First-principles data

N on O's site in amorphous InGaZnO4 of low density (5.53 g/cm³), at an O site originally bonded to Ga at 1.86 Å, Zn at 1.96 Å, In at 2.11 Å by HSE06 (relaxed in HSE06) (remark: a learned potential made the glass; not checked against measurements, and a related check on crystals missed; one site in one model) => transition level below conduction band (+1/0) 0.89 eV, transition level below conduction band (0/-1) 0.91 eV, transition level above valence band (+1/-1) 1.81 eV, transition level above valence band (+1/0) 1.81 eV, transition level above valence band (0/-1) 1.80 eV